Computed values

tetragonal BaSrNb2O6 (space group P4/mmm) by PBEsol -> density of states within about 0.2 eV of the Fermi level 0.247 states/eV per atom